SnGeSe4 in C2 by PBEsol+D3(BJ) (remark: doubtful: it includes the strain energy of another functional's geometry) => alloy formation enthalpy from the I-42d parent compounds GeSe2 and SnSe2 -0.800 meV per atom
SnGe3Se8 in C2 by HSE06 (remark: doubtful: it includes the strain energy of another functional's geometry) => alloy formation enthalpy from the I-42d parent compounds GeSe2 and SnSe2 0.146 meV per atom